Calculated properties

- Au(111) (clean surface), ordered monolayer of the alcohol C4H10O (R-OH → RO* + ½ H2, R = butyl): optB88-vdW on rev-vdW-DF2 geometries (remark: this kind of calculation missed its lab check; without the herringbone reconstruction) grafting density σ with minimum energy per molecule (σ = 3.92, 4.58 or 5.49) 4.58 molecules/nm²
- fcc Ni, diffusion of the Mn(Ni)-V(Ni) complex, path: the lowest for long-range travel: PBEsol (remark: a rival form or path lies close; the same calculation in RPBE missed its lab check) migration volume (positive if pressure raises the barrier) 1.6 Å3, rate of change of the diffusion barrier with equibiaxial tensile strain in the (111) plane, lowest value over orientations -34 meV/%, rate of change of the diffusion barrier with equibiaxial tensile strain in the (111) plane, highest value over orientations -29 meV/%, lower limit over orientations of the slope of hopping barrier versus tensile strain, uniaxial loading along [100] -88 meV/%, max. dE_m/dε over orientations (uniaxial stress ∥ [100], tensile ε > 0) 42 meV/%
- the aqueous cleavage of the Si-N bond of Si(NHSiH3)(OH)2-NHSiH3 (a cluster model of silicon nitride) by two HF, 3 further explicit waters, etchant at 1 mol/L, its parts already together, associative path: ωB97M-V/SMD//B3LYP-D4 (remark: this method missed its lab check; ωB97M-V's Si-N barriers are far below those from measured etch rates) gas-phase electronic energy component of the Gibbs free energy of activation at 25 °C -16.3 kJ/mol, ΔΔG‡_solv (continuum model, 25 °C) -12.9 kJ/mol, ZPE contribution to ΔG‡ at 25 °C 16.6 kJ/mol, ΔH_therm contribution to ΔG‡(25 °C) -0.7 kJ/mol, −TΔS‡ at 25 °C 56.8 kJ/mol
- gaseous GaMe2Et, name: ethyldimethylgallium: binary-encounter-Bethe (BEB) theory on G0W0 levels//ωB97X-D3(BJ) (remark: not checked against measurements) electron-impact ionisation rate coefficient for Maxwellian electrons at kT = 2 eV 4e-16 m³/s, electron-impact ionisation rate coefficient for Maxwellian electrons at kT = 3 eV 3.3e-15 m³/s, electron-impact ionisation rate coefficient for Maxwellian electrons at kT = 5 eV 2.2e-14 m³/s, electron-impact ionisation rate coefficient for Maxwellian electrons at kT = 10 eV 1.1e-13 m³/s
- ordered Mg0.125Zn0.875Se (space group No. 216), Bi(Zn), ordered compound, not a random alloy, Wyckoff site 4b, 4 × Se at d_avg = 2.47 Å: DD-RSH-CAM nearest-neighbor Bi-Se distance (charge state +2) 2.72 Å, Bi dopant offset from the lattice site at q = +2 0.04 Å, nearest-neighbor Bi-Se distance (charge state +1) 2.77 Å, Bi dopant offset from the lattice site at q = +1 0.06 Å, nearest-neighbor Bi-Se distance (charge state 0) 2.78 Å, Bi dopant offset from the lattice site at q = 0 0.76 Å
- gallium-doped ZrO2 in the polar Pca2_1 phase, Ga on 6.25% of cation sites with compensating V_O on 1.56% of O sites, film orientation (111), biaxial strain 0%, one Zr30Ga2O63 SQS, switching path: uniform, via Pbcm, oxygen through the cation planes: r2SCAN (remark: not checked against measurements) transition-state energy for polarization switching, relative to the initial polar state 140.5 meV per formula unit, energy offset of the reversed-polarization state from the starting state, without dopant migration 9.4 meV per formula unit, c-axis spontaneous polarization, half the polarization change on switching 73.1 μC cm⁻²
- Co2Si (space group No. 62), randomly distributed Si vacancies, defect concentration 36% on the Si sublattice, 12.0 per 100 sites overall, FM starting configuration: r2SCAN on PBEsol geometries (remark: any ferromagnetism of this host is weak, and may not be real; the lattice partly rebuilt itself on relaxing; a cell changed shape, which a film might not allow; not fully relaxed; this functional tends to overestimate metals' moments) magnetic moment magnitude averaged over atoms 1.05 Bohr magnetons, highest absolute value of the atom-resolved magnetic moments mi 2.02 Bohr magnetons
- zircon-type ZrSiO4, La(Zr)–H(i) center, charge state +2, total spin 1, approximate point group C1: HSE06 (remark: the defect's images may have set the spin's place) integrated spin density summed over all H sites 0.00 electrons, integrated spin density summed over all La sites 0.01 electrons, integrated spin density summed over all O sites 2.06 electrons, integrated spin density summed over all Si sites -0.03 electrons, integrated spin density summed over all Zr sites -0.04 electrons